Calculated properties

compound & symmetry & case & theory & remark & result & experimental value \\
\hline
monoclinic CaSnI$_{4}$ & C2/m & T/K = 300 & r2SCAN+rVV10 & - & lattice thermal conductivity 1.0 W/(m K); isotopically pure lattice thermal conductivity 1.0 W/(m K); lattice thermal conductivity in 100 nm grains 0.84 W/(m K); lattice thermal diffusivity 1.0 mm²/s; isochoric heat capacity 1.00 MJ/(m³ K); heat capacity weighted anharmonic linewidth percent of frequency 3.6 & - \\
rhombohedral Mg$_{2}$ScCr$_{3}$S$_{8}$ & R$\bar{3}$m & T/K = 600 & r2SCAN & - & lattice thermal conductivity 7.0 W/(m K); isotopically pure lattice thermal conductivity 7.0 W/(m K); lattice thermal conductivity in 100 nm grains 4.2 W/(m K); lattice thermal diffusivity 3.4 mm²/s; isochoric heat capacity 2.05 MJ/(m³ K); heat capacity weighted anharmonic linewidth percent of frequency 1.6 & - \\
MgCd2O3 & Cmc21 & at 300 K & r2SCAN & - & lattice thermal conductivity (a) 6.8 W/(m K); lattice thermal conductivity (b) 8.4 W/(m K); lattice thermal conductivity (c) 11 W/(m K) & - \\
rhombohedral SrCaSeS & R3m & T/K = 600 & r2SCAN+rVV10 & - & lattice thermal conductivity 3.4 W/(m K); isotopically pure lattice thermal conductivity 3.5 W/(m K); lattice thermal conductivity in 100 nm grains 2.7 W/(m K); lattice thermal diffusivity 2.2 mm²/s; isochoric heat capacity 1.54 MJ/(m³ K); heat capacity weighted anharmonic linewidth percent of frequency 2.3 & - \\
α-Ti & P6$_{3}$/mmc & T/K = 600 & r2SCAN & metallic, and in good metals electrons carry most of the heat; by r2SCAN, their part is 16 W/(m K) at 300 K; the lattice part leaves out scattering by electrons, so may be too high & lattice thermal conductivity 7.7 W/(m K); isotopically pure lattice thermal conductivity 7.8 W/(m K); lattice thermal conductivity in 100 nm grains 7.0 W/(m K); lattice thermal diffusivity 3.3 mm²/s; isochoric heat capacity 2.35 MJ/(m³ K); heat capacity weighted anharmonic linewidth percent of frequency 3.3 & - \\
Ca3SbP & Pnma & at 300 K & r2SCAN+rVV10 & - & lattice thermal conductivity (a) 1.3 W/(m K); lattice thermal conductivity (b) 1.5 W/(m K); lattice thermal conductivity (c) 1.2 W/(m K) & - \\
trigonal LiMnVF$_{6}$ & P321 & T/K = 300 & r2SCAN+U & - & lattice thermal conductivity 3.3 W/(m K); isotopically pure lattice thermal conductivity 3.3 W/(m K); lattice thermal conductivity in 100 nm grains 2.7 W/(m K); lattice thermal diffusivity 1.1 mm²/s; isochoric heat capacity 3.07 MJ/(m³ K); heat capacity weighted anharmonic linewidth percent of frequency 3.7 & - \\
RbSmP4O12 & C2/c & at 300 K & r2SCAN & - & lattice thermal conductivity 1.4 W/(m K); isotopically pure lattice thermal conductivity 1.4 W/(m K); lattice thermal conductivity in 100 nm grains 1.2 W/(m K); lattice thermal diffusivity 0.70 mm²/s; isochoric heat capacity 1.95 MJ/(m³ K); heat capacity weighted anharmonic linewidth percent of frequency 2.8 & - \\
monoclinic Sn$_{3}$(P$_{2}$O$_{7}$)$_{2}$ & P2$_{1}$/c & T/K = 600 & r2SCAN & - & lattice thermal conductivity 0.94 W/(m K); isotopically pure lattice thermal conductivity 0.94 W/(m K); lattice thermal conductivity in 100 nm grains 0.87 W/(m K); lattice thermal diffusivity 0.38 mm²/s; isochoric heat capacity 2.47 MJ/(m³ K); heat capacity weighted anharmonic linewidth percent of frequency 5.9 & - \\
AgIn5S8 & F-43m & at 600 K & r2SCAN & - & lattice thermal conductivity 1.2 W/(m K); isotopically pure lattice thermal conductivity 1.2 W/(m K); lattice thermal conductivity in 100 nm grains 0.88 W/(m K); lattice thermal diffusivity 0.68 mm²/s; isochoric heat capacity 1.76 MJ/(m³ K); heat capacity weighted anharmonic linewidth percent of frequency 6.8 & - \\
tetragonal CrZrTaO$_{6}$ & P4$_{2}$nm & T/K = 600 & r2SCAN+U & - & lattice thermal conductivity 4.4 W/(m K); isotopically pure lattice thermal conductivity 4.5 W/(m K); lattice thermal conductivity in 100 nm grains 3.4 W/(m K); lattice thermal diffusivity 1.3 mm²/s; isochoric heat capacity 3.31 MJ/(m³ K); heat capacity weighted anharmonic linewidth percent of frequency 4.7 & - \\
orthorhombic MgNiSnO$_{4}$ & Imma & T/K = 600 & r2SCAN+U & - & lattice thermal conductivity (a) 11 W/(m K); lattice thermal conductivity (b) 13 W/(m K); lattice thermal conductivity (c) 10 W/(m K) & - \\
rhombohedral Ba$_{3}$SmInS$_{6}$ & R$\bar{3}$c & T/K = 600 & r2SCAN+rVV10 & - & lattice thermal conductivity 1.1 W/(m K); isotopically pure lattice thermal conductivity 1.1 W/(m K); lattice thermal conductivity in 100 nm grains 0.88 W/(m K); lattice thermal diffusivity 0.70 mm²/s; isochoric heat capacity 1.52 MJ/(m³ K); heat capacity weighted anharmonic linewidth percent of frequency 6.2 & - \\
LiVO(PO4) & Pnma & at 600 K & r2SCAN+U & - & lattice thermal conductivity (a) 1.8 W/(m K); lattice thermal conductivity (b) 2.9 W/(m K); lattice thermal conductivity (c) 2.1 W/(m K) & - \\
trigonal Sr$_{2}$CaTe$_{3}$ & P$\bar{3}$m1 & T/K = 600 & r2SCAN+rVV10 & - & lattice thermal conductivity (a) 3.0 W/(m K); lattice thermal conductivity (b) 3.0 W/(m K); lattice thermal conductivity (c) 3.1 W/(m K) & - \\
D019 Mg$_{3}$Sn & - & T/K = 300 & r2SCAN & metallic, and in good metals electrons carry most of the heat; the lattice part leaves out scattering by electrons, so may be too high & lattice thermal conductivity (a) 1.7 W/(m K); lattice thermal conductivity (b) 1.7 W/(m K); lattice thermal conductivity (c) 1.9 W/(m K) & - \\
β-HfNI & - & T/K = 600 & r2SCAN+rVV10 & - & lattice thermal conductivity 6.1 W/(m K); isotopically pure lattice thermal conductivity 6.1 W/(m K); lattice thermal conductivity in 100 nm grains 4.4 W/(m K); lattice thermal diffusivity 3.2 mm²/s; isochoric heat capacity 1.91 MJ/(m³ K); heat capacity weighted anharmonic linewidth percent of frequency 2.0 & - \\
rhombohedral NiGe(BO$_{3}$)$_{2}$ & R$\bar{3}$ & T/K = 300 & r2SCAN+U & - & lattice thermal conductivity 22 W/(m K); isotopically pure lattice thermal conductivity 23 W/(m K); lattice thermal conductivity in 100 nm grains 13 W/(m K); lattice thermal diffusivity 7.5 mm²/s; isochoric heat capacity 2.88 MJ/(m³ K); heat capacity weighted anharmonic linewidth percent of frequency 0.84 & - \\
orthorhombic RaAl$_{4}$S$_{7}$ & Pmn2$_{1}$ & T/K = 600 & r2SCAN & - & lattice thermal conductivity 0.87 W/(m K); isotopically pure lattice thermal conductivity 0.88 W/(m K); lattice thermal conductivity in 100 nm grains 0.79 W/(m K); lattice thermal diffusivity 0.51 mm²/s; isochoric heat capacity 1.70 MJ/(m³ K); heat capacity weighted anharmonic linewidth percent of frequency 4.2 & - \\
hexagonal YScO$_{3}$ & P6$_{3}$cm & T/K = 300 & r2SCAN & - & lattice thermal conductivity (a) 12 W/(m K); lattice thermal conductivity (b) 12 W/(m K); lattice thermal conductivity (c) 11 W/(m K) & YScO3 (cubic sesquioxide, Ia-3): thermal conductivity 4.1 W/(m K) (single crystal, undoped) \\
monoclinic Mg$_{2}$P$_{2}$Se$_{6}$ & C2/m & T/K = 600 & r2SCAN+rVV10 & - & lattice thermal conductivity 2.5 W/(m K); isotopically pure lattice thermal conductivity 2.5 W/(m K); lattice thermal conductivity in 100 nm grains 1.8 W/(m K); lattice thermal diffusivity 1.5 mm²/s; isochoric heat capacity 1.67 MJ/(m³ K); heat capacity weighted anharmonic linewidth percent of frequency 4.2 & - \\
cubic AlCr$_{5}$S$_{8}$ & F$\bar{4}$3m & T/K = 600 & r2SCAN & - & lattice thermal conductivity 7.5 W/(m K); isotopically pure lattice thermal conductivity 7.5 W/(m K); lattice thermal conductivity in 100 nm grains 4.2 W/(m K); lattice thermal diffusivity 3.4 mm²/s; isochoric heat capacity 2.20 MJ/(m³ K); heat capacity weighted anharmonic linewidth percent of frequency 1.5 & - \\
orthorhombic La$_{2}$InSbO$_{7}$ & Imma & T/K = 300 & r2SCAN & - & lattice thermal conductivity (a) 4.1 W/(m K); lattice thermal conductivity (b) 5.2 W/(m K); lattice thermal conductivity (c) 4.7 W/(m K) & - \\
monoclinic Ca$_{2}$VN$_{3}$ & C2/c & T/K = 600 & r2SCAN & - & lattice thermal conductivity (a) 2.2 W/(m K); lattice thermal conductivity (b) 1.9 W/(m K); lattice thermal conductivity (c) 2.1 W/(m K) & - \\